{"compound": "pristine (111) facet of Cu", "system": "ordered monolayer of the thiol C11H22S (R-SH → RS* + ½ H2, R = undec-10-enyl), 5.21 molecules per nm², 2 per cell", "method": "optB88-vdW on rev-vdW-DF2 geometries", "remark": "not checked against measurements; noisy by about 0.05 eV", "bare-substrate work function [eV]": 5.09}